LiLa$_{2}$RuO$_{6}$ (lithium lanthanum ruthenium oxide) (space group No. 12), (001) biaxial strain, ε = -3.6% by WC -> net magnetic moment 0.30 μB per atom